Computed values

[PET-OMat-S (machine-learned potential)] CdAlSbS [R3m]: lowest optical phonon at the zone centre (negative if imaginary) = 44.36 cm⁻¹
[optB86b-vdW] Mg-Ir-Au compound Mg₃IrAu₂ [P4/mmm], (1 1 0) surface, 8.8 Å slab: theoretical band gap = 0.00 eV
[LDA] CuRhSiS₄ [Imma], Pb-for-Rh substitution (PbRh), substituted fraction x = 1/4 (remark: doubtful: it includes the strain energy of another functional's geometry): substitution energy = 2.91 eV
[HSE06] Ge₂Si [C222₁], neutral missing Ge atom (VGe) (site 1 of 3), supercell size: 24 atoms, chemical potential limit: Ge-rich (remark: doubtful: it includes the strain energy of another functional's geometry): formation energy = 3.02 eV
[WC] Ca₂RuH₆ (calcium ruthenium hydride) [Fm3̄m]: volume = 10.1 Å³/atom
[HSE06] CaCoF₄ (calcium cobalt fluoride) [I4₁/a], (0 0 1) surface, 5.5 Å slab: theoretical band gap = 5.30 eV
[HSE06+D3] CaB₂N₃H₁₃ [P2₁/c], C-for-N substitution (CN) (site 3 of 3), substituted fraction x = 1/12 (remark: doubtful: two programs disagree under rVV10): largest spin moment on one atom = 0.452 μB
[r2SCAN-L] Ba₂IrMnO₆ (barium iridium manganese oxide) [Fm3̄m], neutral missing Mn atom (VMn), 40-atom supercell, referenced to the pure elements (remark: doubtful: it includes the strain energy of another functional's geometry): formation energy = 3.90 eV
[PBEsol] V₆WO₁₂ (vanadium tungsten oxide) [R3̄], neutral O interstitial (Oᵢ), 38 atoms per supercell: density of states within about 0.4 eV of the Fermi level = 0.502 states/eV per atom, spin polarisation near the Fermi level = 81.31 %, net spin moment of the cell = 22 μB, largest spin moment on one atom = 1.457 μB
[SevenNet-0 (machine-learned potential)] ordered Mg₀.₅Zn₀.₅Au [Immm]: volume = 17.1 Å³/atom
[HSE06] Pb4SnS5 [I4/m], (110) surface, 6.6 Å film: mean distance to the nearest neighbour = 2.716 Å, distance between the film's outermost nuclei = 4.921 Å, shortest distance between two atoms = 2.694 Å
[PBEsol] RuRhGa2 [P4/mmm], Ag substituting for Rh, 1 in 8: density of states within about 0.4 eV of the Fermi level = 0.352 states/eV per atom
[LDA] LaLu3W6O24 [P1] (remark: doubtful: it includes the strain energy of another functional's geometry): energy of mixing from La2W3O12 and Lu2W3O12 in the C2/c structure = 7.336 meV/atom
[optB88-vdW] monoclinic 1T'-WTe₂, nanosheet, 3-layer-thick film: density of states within about 0.2 eV of the Fermi level = 0.183 states/eV per atom
[PET-OMat-S (machine-learned potential)] Sr₂AgCuBiAs [Cm]: formation energy = -0.63 eV/atom
[r²SCAN] AlSi₆CGe₆ [P1], widely separated impurity pair: lattice constant a = 8.485 Å, lattice constant b = 8.564 Å, lattice constant c = 8.547 Å, shortest distance between the two Al atoms = 6.571 Å
[r²SCAN] Mn-Pt-Zn compound MnPt₂Zn₈ [Immm] (remark: not the ground state): volume = 14.5 Å³/atom
[r²SCAN] In₂GaN₃ (indium gallium nitride) [P3̄m1], (101̄0) surface, 11.0 Å slab: work function = 5.18 eV
[HSE06] ZrCuAl [P-6m2], (11-20) surface, 8.4 Å film (remark: doubtful: it includes the strain energy of another functional's geometry): surface energy = 1.96 J/m2
[r²SCAN] Nb₃WC₄ (niobium tungsten carbide) [R3̄m], Mo-for-W substitution (MoW), substituted fraction x = 1/4: substitution energy = -0.22 eV
[PET-OMat-S (machine-learned potential)] Fe-Co-Ni compound FeCo₄Ni₄ [I4/mmm], (0 0 1) surface, 3.5 Å slab: surface energy = 2.44 J/m2
[rVV10] TiBr₂I [Ama2], neutral missing Ti atom (VTi), 32 atoms per supercell (remark: doubtful): net spin moment of the cell = 0.539 μB
[OFR2] Mg-Ir-Ni-Ga compound MgIr₄NiGa₂ [P4/mmm]: density of states within about 0.4 eV of the Fermi level = 0.512 states/eV per atom, spin polarisation near the Fermi level = -17.80 %, largest spin moment on one atom = 0.941 μB
[PET-MAD-S 1.6 (machine-learned potential)] Cs₂MgCl₄ (cesium magnesium chloride) [I4/mmm]: formation energy = -2.29 eV/atom
[r²SCAN] CaFeTeO₆ [P312], neutral O interstitial (Oᵢ), 27-atom supercell, referenced to the pure elements: formation energy = 3.13 eV
[PBEsol] calcite-type FeBO₃ [R3̄c], neutral missing B atom (VB), 40 atoms per supercell: net spin moment of the cell = 3 μB
[PBEsol] moissanite-6H (SiC), Te-for-Si substitution (TeSi) (site 1 of 3), substituted fraction x = 1/24: substitution energy = 6.99 eV
[r²SCAN] SnGe₆S₅Te₂ [Imm2]: density = 4.823 g/cm³, mean distance to the nearest neighbour = 2.579 Å, lattice constant a = 3.850 Å, lattice constant b = 5.708 Å, lattice constant c = 30.40 Å, mean distance from S to its 6 nearest neighbours = 2.879 Å
[r2SCAN+D3(BJ)] IrSF [P3m1], nanosheet, 1-layer slab: theoretical smallest direct gap = 2.573 eV
[PET-OMAD-S (machine-learned potential)] Mg-Ag-In compound Mg₂Ag₃In [Cmmm]: shear modulus (Hill average) = 20.30 GPa, Young's modulus (Hill average) = 55.60 GPa, Poisson's ratio (Hill average) = 0.370
[HSE06] Y₅Ge₃C [P6₃/mcm], Zn-for-Ge substitution (ZnGe), substituted fraction x = 1/12: density of states within about 0.4 eV of the Fermi level = 0.319 states/eV per atom
[HISS] PtAu3In2 [C2/m], (100) surface, 19.0 Å film (remark: doubtful: it includes the strain energy of another functional's geometry): surface energy = 0.98 J/m2